First-principles data

rev-vdW-DF2//r2SCAN+rVV10 gives the reaction N-H* + Hf(NMe2)4 → N-Hf(NMe2)3* + HNMe2 (Hf(NMe2)4 = tetrakis(dimethylamido)hafnium) at a full inhibitor layer of benzotriazole (bound by benzotriazole + NH2* → C6H4N3* + NH3; 3.4 per nm²) on NH2/NH-terminated amorphous Si3N4 (4.3 NH2/nm², 4.3 NH/nm²) (1.16 nm² cell) (remark: not checked against measurements; from a constrained structure, not a true saddle; its edge-sharing tetrahedra may be unusually reactive; one patch of a glass that a learned potential made; the slab has a lower form) an energy of the transition state with respect to the separated reactants of 3.70 eV, an activation energy Ea referenced to the adsorbed state of 4.32 eV and a change in transition-state energy due to the inhibitor (inhibited − uninhibited, most favorable site on each) of 4.34 eV.
HSE06-D3(BJ)//r2SCAN+rVV10 predicts that the reaction Ru(tmm)(CO)3 → Ru(tmm)(CO)2* + CO (Ru(tmm)(CO)3 = tricarbonyl(trimethylenemethane)ruthenium) at a full inhibitor layer of tris(dimethylamino)(methyl)silane (bound by SiMe(NMe2)3 + H* → SiC5H15N2* + C2H7N; 0.7 per nm²) on methylated amorphous SiO2 with 2.8 Si-CH3/nm² and 1.4 OH/nm² (model of SiOCH) (1.45 nm² cell) (remark: not checked against measurements; one patch of a glass that a learned potential made; the slab may have a lower form) has an energy of the transition state with respect to the separated reactants of 1.31 eV, an activation energy Ea referenced to the adsorbed state of 1.95 eV, a change in transition-state energy due to the inhibitor (inhibited − uninhibited, most favorable site on each) of 0.16 eV, an E(adsorbed products) − E(separated reactants) of 1.06 eV and an E(separated products) − E(separated reactants) of 1.34 eV.
optB88-vdW//r2SCAN+rVV10 predicts that the reaction Ru(EtCp)(dmpd) → Ru(EtCp)* + dmpd* (Ru(EtCp)(dmpd) = (2,4-dimethylpentadienyl)(ethylcyclopentadienyl)ruthenium) at a full inhibitor layer of butanal (bound by butanal → C4H7O* + ½ H2; 5.6 per nm²), less one molecule per cell, on pristine (100) surface of TiN (1.78 nm² cell) (remark: not checked against measurements; from a constrained structure, not a true saddle) has an energy of the transition state with respect to the separated reactants of 4.69 eV, an activation energy Ea referenced to the adsorbed state of 5.63 eV and a change in transition-state energy due to the inhibitor (inhibited − uninhibited, most favorable site on each) of 4.71 eV.
r2SCAN+rVV10 gives the reaction [C5HF6O2]* + Hf(NMe2)4 → NMe2* + [C5HF6O2]Hf(NMe2)3* (Hf(NMe2)4 = tetrakis(dimethylamido)hafnium) at a full inhibitor layer of hexafluoroacetylacetone (enol) (bound by Hhfac → C5HO2F6* + ½ H2; 2.7 per nm²) on bare Cu(111) (1.48 nm² cell) (remark: not checked against measurements; from a constrained structure, not a true saddle) an energy of the transition state with respect to the separated reactants of 1.03 eV and an activation energy Ea referenced to the adsorbed state of 1.67 eV.
ωB97M-V//r2SCAN+rVV10 predicts that the reaction O-H* + HfCp(NMe2)3 → O-Hf(C5H5)(NMe2)2* + HNMe2 (HfCp(NMe2)3 = (cyclopentadienyl)tris(dimethylamido)hafnium) at a full inhibitor layer of hexanethiol (bound by HexSH + OH* → C6H13S* + H2O; 4.2 per nm²) on amorphous HfO2 film surface with an areal OH density of 6.7/nm² (1.19 nm² cell) (remark: not checked against measurements; from a constrained structure, not a true saddle; one patch of a glass that a learned potential made) has an energy of the transition state with respect to the separated reactants of 4.10 eV, an activation energy Ea referenced to the adsorbed state of 4.91 eV and a change in transition-state energy due to the inhibitor (inhibited − uninhibited, most favorable site on each) of 5.91 eV.
r2SCAN+rVV10 predicts that the reaction Ru(acac)2(CO)2 → Ru(acac)2(CO)* + CO* (Ru(acac)2(CO)2 = bis(acetylacetonato)dicarbonylruthenium) at a full inhibitor layer of aniline (bound by aniline → C6H6N* + ½ H2; 1.9 per nm²), less one molecule per cell, on Ru(0001) (clean surface) (1.57 nm² cell) (remark: not checked against measurements) has an energy of the transition state with respect to the separated reactants of -3.05 eV, an activation energy Ea referenced to the adsorbed state of 0.10 eV, a change in transition-state energy due to the inhibitor (inhibited − uninhibited, most favorable site on each) of 0.77 eV and an E(adsorbed products) − E(separated reactants) of -3.57 eV.
optB88-vdW//r2SCAN+rVV10 gives the reaction HfCp(OMe)3 → Hf(C5H5)(OMe)2* + OMe* (HfCp(OMe)3 = (cyclopentadienyl)trimethoxohafnium) on wurtzite CoO(0001) with 5.7 bridging OH per nm² (a model of cobalt's native oxide) (1.40 nm² cell) (remark: r2SCAN+rVV10 missed its lab check on barriers; other bonds change too; the saddle may be that of another motion; this method nearly closes the oxide's gap) an energy of the transition state with respect to the separated reactants of -1.92 eV.
rev-vdW-DF2//r2SCAN+rVV10 gives the reaction O-H* + Hf(MeCp)2Me2 → O-Hf(MeCp)Me2* + MeCpH (Hf(MeCp)2Me2 = dimethylbis(methylcyclopentadienyl)hafnium) on amorphous Al2O3 film surface with an areal OH density of 7.2/nm² (2.22 nm² cell) (remark: r2SCAN+rVV10 missed its lab check on barriers; one patch of a glass that a learned potential made; the slab has a lower form) an energy of the transition state with respect to the separated reactants of -0.01 eV.
r2SCAN+rVV10 predicts that the reaction [C6H6N]* + HfCl4 → Cl* + [C6H6N]HfCl3 at a full inhibitor layer of aniline (bound by aniline + OH* → C6H6N* + H2O; 4.3 per nm²) on amorphous InGaZnO4 with 6.9 OH per nm² (1.16 nm² cell) (remark: not checked against measurements; one patch of a glass that a learned potential made; the slab has a lower form) has an energy of the transition state with respect to the separated reactants of 0.62 eV, an activation energy Ea referenced to the adsorbed state of 1.18 eV, an E(adsorbed products) − E(separated reactants) of 0.29 eV and an E(separated products) − E(separated reactants) of 0.32 eV.
r2SCAN+rVV10 gives the reaction Hf(NMe2)4 → Hf(NMe2)3* + NMe2* (Hf(NMe2)4 = tetrakis(dimethylamido)hafnium) at a full inhibitor layer of benzaldehyde (bound by benzaldehyde → C7H5O* + ½ H2; 2.0 per nm²) on bare W(110) (1.48 nm² cell) (remark: not checked against measurements; from a constrained structure, not a true saddle; the inhibitors move aside, over an unknown barrier) an energy of the transition state with respect to the separated reactants of -0.05 eV, an activation energy Ea referenced to the adsorbed state of 0.90 eV and a change in transition-state energy due to the inhibitor (inhibited − uninhibited, most favorable site on each) of 3.53 eV.
rev-vdW-DF2//r2SCAN+rVV10 predicts that the reaction O-H* + HfCl4 → O-HfCl3* + HCl at a full inhibitor layer of bis(dimethylamino)dimethylsilane (bound by SiMe2(NMe2)2 + H* → SiC4H12N* + C2H7N; 3.1 per nm²), less one molecule per cell, on amorphous Ta2O5 film surface with an areal OH density of 4.7/nm² (1.27 nm² cell) (remark: not checked against measurements; one patch of a glass that a learned potential made; other bonds change too; the slab has a lower form) has an energy of the transition state with respect to the separated reactants of -0.14 eV, a change in transition-state energy due to the inhibitor (inhibited − uninhibited, most favorable site on each) of 1.00 eV and an E(separated products) − E(separated reactants) of -0.10 eV.
PBE0-D3(BJ) on r2SCAN+rVV10 geometries predicts that the reaction Si-O + HCl → Si-Cl + H-O of one molecule with one Si-O bond in organosilicate glass (SiCOH) with 25% of its bridges as Si-CH2-Si (Si32C16O48H32 model) (lowest found in a search over such bonds) (remark: barely checked against measurements; the glass is a bond-switching model; probably about 0.2 eV too low, to judge by coupled cluster on molecules; the attacked bond doesn't fully break) has a relative TS energy ΔETS (w.r.t. the gas-phase reactant and guest-free glass) of 0.88 eV.